## PdBrCl [P3m1]
r²SCAN+rVV10 results
volume: 25.4 Å³/atom